Calculated properties

1. isolated Mo adatom on Ru(0001) whose top layer contains Cu at a fraction of 1/4: RPBE (remark: the same calculation in r2SCAN+rVV10 missed its lab check on metal adatoms; the added element's arrangement is assumed) energy change on adsorbing an isolated atom on the surface (negative if bound) -4.946 eV
2. a single Ru adatom on two layers of pseudomorphic W on Ta(110): RPBE (remark: the same calculation in r2SCAN+rVV10 missed its lab check on metal adatoms; the added element's arrangement is assumed) energy change on adsorbing an isolated atom on the surface (negative if bound) -5.997 eV
3. isolated Mo adatom on W(110) whose top layer contains Pb at a fraction of 1/4: r2SCAN+rVV10 (remark: this method missed its lab check on metal adatoms; the adatom is metastable, as it's lower once it enters or rearranges the surface; the added element's arrangement is assumed) energy change on adsorbing an isolated atom on the surface (negative if bound) -4.309 eV
4. isolated Ru adatom on Cu(111) whose top layer contains Sn at a fraction of 1/4: r2SCAN+rVV10 (remark: this method missed its lab check on metal adatoms; functionals disagree on its spin; the added element's arrangement is assumed) energy change on adsorbing an isolated atom on the surface (negative if bound) -3.911 eV
5. Rh/Ir(111) (single adatom): r2SCAN+rVV10 (remark: this method missed its lab check on metal adatoms) energy change on adsorbing an isolated atom on the surface (negative if bound) -4.492 eV
6. isolated Mo adatom on a pseudomorphic Ir monolayer on Rh(111): PBEsol (remark: the same calculation in r2SCAN+rVV10 missed its lab check on metal adatoms; the added element's arrangement is assumed) energy change on adsorbing an isolated atom on the surface (negative if bound) -5.894 eV
7. single Co atom adsorbed on a pseudomorphic Ni single layer on Co(0001): r2SCAN+rVV10 (remark: this method missed its lab check on metal adatoms; the added element's arrangement is assumed) energy change on adsorbing an isolated atom on the surface (negative if bound) -3.493 eV
8. a single Ir adatom on Mo(110) under 3% of biaxial tension: PBEsol (remark: the same calculation in r2SCAN+rVV10 missed its lab check on metal adatoms) energy change on adsorbing an isolated atom on the surface (negative if bound) -8.234 eV
9. single O adatom on the bare Ti termination of TiN(111): r2SCAN+rVV10 (remark: not checked against measurements; the program warned about an electronic state; the slab's magnetism may be an artefact) energy change on adsorbing an isolated atom on the surface (negative if bound) -8.607 eV